The (301) surface plane of GdLa2Si2 [P4/mbm, tetragonal] was studied in DFT (r2SCAN), where its surface energy γ equals 1.1 J/m2.